First-principles data

Calculations on PbCdS2 in P3m1, #156 (under 4 GPa pressure) with GGA-PBE (remark: doubtful) yield a reciprocal of the direction-averaged inverse hole effective mass of 0.725 m0.

Calculations on PbSnPF in Amm2 with DFT-LDA yield an electronic DOS in a window of about ±0.2 eV centered on the Fermi energy of 0.256 states/eV per atom and an average electron speed at the Fermi level of 5.324 10⁵ m/s.

With GGA-PBEsol, we obtain for W4Mo2Ir3Ag3 in Pm, #6 an enthalpy of formation of 0.20 eV atom⁻¹.

With HSE06@PBE, we obtain for Sn2HfSiO8 in R3m, #160 (at the lattice parameters of Sn2GeSiO8) a calculated Eg of 5.01 eV.

With r²SCAN, we obtain for PbSrZr2O6 in P4/mmm, #123 a calculated Eg^dir of 3.594 eV.

Calculations on K2Au2GeSe4 in Fddd, #70 with r²SCAN (remark: without LO-TO splitting) yield an ω_max(Γ) of 284 1/cm.

Calculations on TiCo2Ni in P4/mmm, #123 (at the lattice parameters of FeCo2Ni) with GGA-PBEsol yield a net magnetization of 0.35 Bohr magnetons per atom.

With GGA-PBE, we obtain for hexagonal cadmium selenide ((0001)-plane biaxial strain: -1.2%) a frequency of the lowest Γ-point optical mode (negative values denote imaginary frequencies) of 31.38 1/cm.